Simulation summary

With r2SCAN, we obtain for SrIrAs2 (Cmcm) a CIELAB lightness L* of 69, a CIE a* of 3, a CIE 1976 b* coordinate of -1 and a colour coordinate C* (CIELAB) of 3.

Calculations on Ta2NbB2 (P4/mbm) with r2SCAN yield a C_abs/V of a small sphere in water (400–700 nm) of 12 μm²/μm³ and a C_abs/V of a small sphere in water (700–1350 nm) of 4.6 μm²/μm³.

With r2SCAN+rVV10, we obtain for orthorhombic Sc4ZrSb5 (Immm, orthorhombic) a reflectivity (450 nm) of 45 %, a reflectivity (550 nm) of 44 %, a reflectivity (633 nm) of 44 % and a reflectivity (650 nm) of 44 %.

With r2SCAN+U, we obtain for monoclinic Li2W(PO4)2 (P2_1/c, monoclinic) a hole mass 14° off [10−1] of 2.9 m_0, a b-axis hole mass m_h,b of 7.3 m_0 and a hole mass 21° off [101] of 8.9 m_0.